DFT results

[r2SCAN meta-GGA] Sn2AuPd in P-3m1: unscreened plasma frequency = 6.97 eV, √⟨v_F²⟩ = 11.1 ×10⁵ m/s, product of electrical resistivity ρ and carrier mean free path λ = 11.5 ×10⁻¹⁶ Ω m², minimum plasma energy ħω_p = 6.37 eV, maximum plasma frequency = 7.26 eV, electrical resistivity times electron mean free path (ρ·λ) for transport along the best axis = 10.9 ×10⁻¹⁶ Ω m²